{"compound": "CsV3Se2S", "space_group": "P21/m, #11", "method": "r²SCAN+D4", "atomic volume [Å³ per atom]": 24.2}
{"compound": "Pd2SnRuTe6", "space_group": "Pnma, #62", "method": "r²SCAN+rVV10", "atomic volume [Å³ per atom]": 24.6}
{"compound": "SrScO2", "space_group": "P21/m, #11", "method": "DFT (r2SCAN)", "atomic volume [Å³ per atom]": 16.8}
{"compound": "Mo3O8", "space_group": "C2/m, #12", "method": "r²SCAN+U", "atomic volume [Å³ per atom]": 15.7}
{"compound": "LiBrF4", "space_group": "P4/nmm, #129", "method": "DFT (r2SCAN)", "atomic volume [Å³ per atom]": 16.8}
{"compound": "Hf6CrMn3Ga2N2", "space_group": "R-3m", "method": "DFT (r2SCAN)", "atomic volume [Å³ per atom]": 15.6}
{"compound": "NiAl3O6", "space_group": "R3, #146", "method": "DFT (r2SCAN)", "atomic volume [Å³ per atom]": 8.7}
{"compound": "Sr2Ga3Si4", "space_group": "C2/m, #12", "method": "DFT (r2SCAN)", "atomic volume [Å³ per atom]": 22.6}
{"compound": "NiZnAsBr", "space_group": "I4/mmm", "method": "r²SCAN+rVV10", "atomic volume [Å³ per atom]": 22.4}
{"compound": "Sn4Si", "space_group": "P41", "method": "DFT (r2SCAN)", "atomic volume [Å³ per atom]": 31.6}
{"compound": "Co2FeSe3", "space_group": "R-3c, #167", "method": "r²SCAN+rVV10", "atomic volume [Å³ per atom]": 16.5}
{"compound": "Th2Mn2In", "space_group": "Cmmm, #65", "method": "DFT (r2SCAN)", "atomic volume [Å³ per atom]": 24.4}